First-principles data

With vdW-DF-C09, we obtain for ordered KTa0.5Nb0.5O3 (P4mm) (+2% (001) biaxial strain) (remark: doubtful) a calculated lowest direct band-gap energy E_dir of 1.787 eV.
With SevenNet-0 (machine-learned potential), we obtain for Cl1 P1 Sc2 (Fmmm) (P = 3 GPa) (remark: doubtful: it relaxed to a cell whose proportions differ from the given one's by over 8%) an atomic volume of 19.1 Å³/atom.
With PBEsol, we obtain for AuCuSn2 (Imm2) (-1% biaxial strain in the (010) plane) an atomic volume of 20.2 Å³/atom.
Calculations on ZrNb3Si4 (Pmmm) with PET-OMat-S (machine-learned potential) yield a softest optical mode frequency at q = 0 (negative if unstable) of -91.11 1/cm.